Computed values

LDA run on GeSi2 in P3m1, (11-20) surface, 7.8 Å film, hydrogen-capped finished: ionization potential (IP) = 4.49 eV
PBE+D3(BJ) run on InGaSeTe in Cm, #8, nanosheet, 1 layer thick finished: ionization potential (IP) = 5.45 eV